Computed values

r²SCAN predicts that In2PSb (P-1, #2) has a lattice constant a of 4.023 Å, a lattice constant b of 7.859 Å and a lattice constant c of 10.66 Å.

HSE06 gives neutral La on the Rh site (La_{Rh}) (site 2 of 2) in LaRh2P2 (P3221, #154) (simulation box of 30 atoms) a density of states within about 0.4 eV of the Fermi level of 0.375 states/eV per atom.

rVV10 gives SbN2F5 (Immm, #71) a computed widest gap near the Fermi level of 3.736 eV and a computed gap between filled and empty levels of 3.736 eV.

PET-MAD-S 1.6 (machine-learned potential) predicts that PbCd3S4 (Cm, #8) has a shear modulus (Hill average) of 12.63 GPa, a Young's modulus (Hill average) of 33.79 GPa, a Poisson's ratio (Hill average) of 0.338, a longitudinal speed of sound in a polycrystal of 3.089 km/s, a transverse speed of sound in a polycrystal of 1.530 km/s and an elastic Debye temperature of 172.8 K.

BEEF-vdW predicts that a neutral Ti vacancy defect (Vac_{Ti}) (next to 4 C and 2 N) in Hf3Ti2C2N3 (Imm2, #44) (relative to the pure elements, supercell of 50 atoms) (remark: doubtful: it includes the strain energy of another functional's geometry) has a formation energy of 4.73 eV.

OFR2 predicts that Ir substituting for Co in VCo2Ga (Fm-3m) (25% Ir) has a density of states within about 0.4 eV of the Fermi level of 0.491 states/eV per atom, a net spin moment of the cell of 4 μB and a largest spin moment on one atom of 1.231 μB.

TASK predicts that CaTaN2(10-10) (R-3m, #166) (4.5 Å thick layer) has a density of states within about 0.2 eV of the Fermi level of 0.304 states/eV per atom.

r²SCAN gives ZnMoN2 (P63mc, #186) a volume of 10.5 Å³/atom.